Simulation summary

optB88-vdW//rev-vdW-DF2 gives the reaction HCl* → Cl* + H* on Al/Rh-terminated RhAl(110) (remark: the same calculation in rev-vdW-DF2 missed its lab check) an activation barrier from the adsorbed reactant of 0.12 eV and an energy of the transition state relative to the gas-phase reactant of -0.17 eV.
RPBE//rev-vdW-DF2 gives the reaction CH3O* → HCHO* + H* on Si-terminated PtSi(011) (axes b < a < c) an activation barrier from the adsorbed reactant of 1.44 eV.
RPBE//rev-vdW-DF2 gives the dissociation of adsorbed AlHCl2 into adsorbed AlHCl and Cl on Ru(0001) (remark: the saddle is mainly another motion than the bond's breaking) an activation barrier from the adsorbed reactant of 0.11 eV and an energy of the transition state relative to the gas-phase reactant of -1.93 eV.
r2SCAN+rVV10//rev-vdW-DF2 gives the reaction NHN* → N2* + H* on Ni(111) (remark: the same calculation in rev-vdW-DF2 missed its lab check) an activation barrier from the adsorbed reactant of 0.62 eV.
rev-vdW-DF2 gives the dissociation of adsorbed MoO2(C2H5)Br into adsorbed MoO2(C2H4)Br and H on Mo(110) (remark: this method missed its lab check) an activation barrier from the adsorbed reactant of 0.60 eV.
optB88-vdW//rev-vdW-DF2 gives MoO2(ads) → MoO(ads) + O(ads) on tetragonal MoSi2(110) (Mo/Si termination) (remark: the same calculation in rev-vdW-DF2 missed its lab check) an activation barrier from the adsorbed reactant of 1.40 eV.
RPBE//rev-vdW-DF2 predicts that the bond-breaking step that turns adsorbed NHCHCHNH into adsorbed NHCHCHN plus hydrogen adatom on Al/Ni-terminated NiAl(110) has an activation barrier from the adsorbed reactant of 0.84 eV and an energy of the transition state relative to the gas-phase reactant of 0.04 eV.
RPBE//rev-vdW-DF2 predicts that the reaction CH3NCH2* → CH2NCH2* + H* on N/Ti-terminated TiN(100) has an activation barrier from the adsorbed reactant of 1.12 eV and an energy of the transition state relative to the gas-phase reactant of 0.84 eV.
rev-vdW-DF2 gives the reaction CHOH* → HCO* + H* on Pt(111) (remark: this method missed its lab check) an activation barrier from the adsorbed reactant of 0.29 eV.
optB88-vdW//rev-vdW-DF2 predicts that the dissociation of adsorbed CHNH2 into adsorbed CHNH and H on Ir(111) (remark: the same calculation in rev-vdW-DF2 missed its lab check) has an activation barrier from the adsorbed reactant of 1.18 eV.
optB88-vdW//rev-vdW-DF2 gives Ta(CH3)2Cl2_ads → Ta(CH3)2Cl_ads + Cl_ads on silicon-terminated TaSi2(10-12) (remark: the same calculation in rev-vdW-DF2 missed its lab check; the surface itself rearranges) an activation barrier from the adsorbed reactant of 0.43 eV.
RPBE//rev-vdW-DF2 predicts that the dissociation of adsorbed OH into adsorbed H and O on W(110) has an activation barrier from the adsorbed reactant of 0.49 eV.
r2SCAN+rVV10//rev-vdW-DF2 predicts that the reaction CH3CH(CH3)C(CH3)CH3* → CH3C(CH3)C(CH3)CH3* + H* on Ru/Si-terminated CsCl-type RuSi(110) (remark: the same calculation in rev-vdW-DF2 missed its lab check) has an activation barrier from the adsorbed reactant of 0.38 eV.
rev-vdW-DF2 predicts that the bond-breaking step that turns adsorbed CH3OH into adsorbed CH3O plus hydrogen adatom on Al/Co-terminated CoAl(110) (remark: this method missed its lab check) has an activation barrier from the adsorbed reactant of 0.44 eV and an energy of the transition state relative to the gas-phase reactant of -0.18 eV.
optB88-vdW//rev-vdW-DF2 predicts that N2* dissociation to 2 N* on Co(0001) (remark: the same calculation in rev-vdW-DF2 missed its lab check) has an activation barrier from the adsorbed reactant of 1.74 eV and an energy of the transition state relative to the gas-phase reactant of 1.16 eV.
r2SCAN+rVV10//rev-vdW-DF2 gives the dissociation step c-CH(SiCl2)CHCHCHCH(ad) → c-C5H5(ad) + SiCl2(ad) on the Si-terminated (011) facet of IrSi (axis convention b < a < c) (remark: the same calculation in rev-vdW-DF2 missed its lab check) an activation barrier from the adsorbed reactant of 1.26 eV.